{"compound": "wurtzite GaN", "system": "Mn_Ga–Mg_Ga, charge -1, Cs symmetry", "method": "HSE06 at r2SCAN's lattice", "mean separation of the defect's magnesium atom from 4 neighbouring nitrogen atoms [angstrom]": 2.051}